{"compound": "a free-standing (110) film of 6 cation layers cut from tetragonal (P42/nmc) ZrO2", "system": "indexed on a 3.6 × 3.6 × 5.2 Å cell, with 3 H2O taken up on each face per 26 Å² cell", "method": "r2SCAN+rVV10", "remark": "not checked against measurements", "percentage change from bulk in the separation of cation layers 1 and 2 (labelled from the surface inwards, mean of upper and lower faces) [%]": 0.0, "percentage change from bulk in the separation of cation layers 2 and 3 (labelled from the surface inwards, mean of upper and lower faces) [%]": -0.2, "percentage change from bulk in the separation of cation layers 3 and 4 (labelled from the surface inwards, mean of upper and lower faces) [%]": 0.2}
{"compound": "reaction CCC* → C2* + C* on Si-terminated TiSi(210) (axes b < c < a)", "method": "rev-vdW-DF2", "remark": "this method missed its lab check; the surface itself rearranges", "intrinsic activation energy of the surface step, from the adsorbed reactant [eV]": 2.01}
{"compound": "Mo(110) (clean surface)", "system": "ordered monolayer of the sulfonic acid C18H38O3S (R-SO3H → RSO3* + ½ H2, R = octadecyl), molecular coverage 4.77 nm⁻², 1 per periodic cell", "method": "rev-vdW-DF2", "number of gauche defects in the chains [per cell]": 0, "average number of bonds between adsorbate and surface, N_b [per molecule]": 3, "mean molecule–substrate oxygen–molybdenum bond distance [Å]": 2.24}
{"compound": "scandium trialuminide", "space_group": "#221", "system": "hafnium on an aluminum site at a coherent twin boundary (CTB) on (111)", "method": "DFT (r2SCAN)", "remark": "not checked against measurements", "ΔE_seg (site adjacent to the fault plane, nearest position, negative = segregation favored) [eV]": 0.026, "segregation energy at the lowest-energy site near the fault (negative = bound) [eV]": -0.106, "change in fault energy per 1% of sites, estimated for a dilute random solid solution [mJ/m²]": -6.3}
{"compound": "polar orthorhombic ZrO2 (S.G. 29, Pca21), 3.12% O site vacancies, uncompensated", "system": "stress-free Zr32O62 cell, monodomain, 1 = long axis, 3 = polarization direction with fluorite as the nonpolar reference", "method": "DFT (LDA)", "remark": "not checked against measurements", "piezoelectric strain constant d33 [pm/V]": -5.7, "piezoelectric strain constant d31 [pm/V]": 0.1, "piezoelectric strain constant d32 [pm/V]": -2.6, "piezoelectric strain constant d15 [pm/V]": -1.9, "piezoelectric strain constant d24 [pm/V]": 8.7, "effective piezoelectric coefficient d33,f of a clamped film along c [pm/V]": -6.67}
{"compound": "C dangling bond (backed by three C) near the interface of SiO2 on diamond(111)", "system": "0.7 Å into the diamond from interface 1, total charge 0, reaction: C• + H2 → C-H + H", "method": "DFT (r2SCAN)", "remark": "one path at one site in one model; not checked against measurements", "ΔE_IS vs. DB⁰ + H2(g) [eV]": -0.01, "E_TS − E(DB⁰) − E(H2, gas) [eV]": 0.59, "final-state energy relative to the isolated neutral dangling bond and gas-phase H2 [eV]": 0.13, "ΔE of reaction, isolated reactants to isolated products [eV]": 0.22}
{"compound": "(001)-oriented polar orthorhombic Hf0.5Zr0.5O2 film (space group Pca2_1) between two short-circuited RuAl(110) electrodes", "system": "8 cation planes thick, ordered alloy, CsCl-type RuAl strained to fit the film, abrupt single-domain model, polarization counted from cubic fluorite, polarized from bottom to top, with one O vacancy in the outermost layer at the top interface, one per 79 Å², neutral cell, planes counted from the interface that the polarization points away from", "method": "r2SCAN+rVV10", "remark": "not checked against measurements", "PDOS of cation plane 1 at the Fermi level [per eV per cation]": 0.064, "PDOS of cation plane 2 at the Fermi level [per eV per cation]": 0.0032, "PDOS of cation plane 3 at the Fermi level [per eV per cation]": 0.00024, "PDOS of cation plane 4 at the Fermi level [per eV per cation]": 1.9e-05, "PDOS of cation plane 5 at the Fermi level [per eV per cation]": 3.9e-05, "PDOS of cation plane 6 at the Fermi level [per eV per cation]": 0.00054}
{"compound": "β-silicon nitride", "system": "v(N), on N bonded to 3 Si at 1.73 Å on average, magnetization 0 μB per cell at charge +1 and 1 μB per cell at charge 0", "method": "HISS", "remark": "from an extrapolated curve; such barriers missed their lab check, and real ones can be far lower", "classical e⁻ capture barrier (CCD curve crossing, q_initial = +1) [eV]": 0.83}
{"compound": "reaction RuCp2(g) + 1/2 Si2H6(g) → RuSi(s) + 2 CpH(g) + 1/2 H2(g)", "method": "ωB97M(2) with measured sublimation enthalpies and rev-vdW-DF2's formation energy of the solid", "remark": "the same calculation in ωB97M-V missed its lab check", "ΔH(298 K) of reaction [eV]": -0.62}
{"compound": "amorphous oxide with a metal composition of In:Ga:Zn = 1:1:2", "system": "O atom (bonded to 3 In and 1 Ga at 1.88 to 2.36 Å), defect-free, melt-quenched sample 2", "method": "HSE06 on r2SCAN geometries", "remark": "such values missed their lab check; a learned potential made the glass", "C_Q(¹⁷O) [MHz]": 1.71}
{"compound": "formation of the OH⁻ fragment ion from gas-phase Mn(OH)2⁻ by neutral loss of Mn(OH)", "method": "ωB97M-V//ωB97X-D3(BJ)", "remark": "not checked against measurements", "dissociation energy D_0 [eV]": 3.55}
{"compound": "wurtzite ZnO with Mg on 50% of the cation sites", "system": "(0001) film at +1% biaxial strain, one quasi-random Zn24Mg24O48 cell, single domain", "method": "DFT (LDA)", "remark": "not checked against measurements", "elastic modulus C11 [GPa]": 207, "elastic modulus C12 [GPa]": 119, "elastic modulus C13 [GPa]": 110, "elastic modulus C33 [GPa]": 160, "elastic modulus C44 [GPa]": 49}